evGW0@r²SCAN run on Cu2NiSiO4 (P2/m) finished: theoretical bandgap = 2.82 eV
r²SCAN run on HfTiSnO6 (P312), under an applied pressure of 1.5 GPa finished: change in cell volume = -0.699 %
PBEsol run on PbSi3CGe3 (R3m) finished: volume per atom = 20.5 A^3/atom
LDA run on ordered Si0.1Ge0.9 (I-4m2), uniaxially strained by +0.8% along [110] finished: ΔE vs. the undeformed cell = 0.470 meV/atom, uniaxial normal stress (compression negative) = 0.876 GPa
PBEsol run on LiCa2NS (P4/mmm) finished: ΘD (elastic) = 566.6 K
HSE06 run on NbAl3 (P4/mmm) finished: volume per atom = 16.6 A^3/atom
PET-MAD-S 1.6 (machine-learned potential) run on ZnLa2N2 (I4/mmm) finished: lowest q = 0 optical phonon frequency ν_opt (minus sign if imaginary) = 113.1 cm^-1
HSE06 run on SrCu4P2 (R-3m), with the lattice vectors of BaCu4P2 finished: DOS near EF (about ±0.2 eV) = 0.117 states/eV per atom